Crystal	Space group	Theory	Reflectance (450 nm) [%]	Reflectance (550 nm) [%]	Reflectance (633 nm) [%]	Reflectance (650 nm) [%]
Y2CuAl2	C2/m	DFT (r2SCAN)	44	47	55	56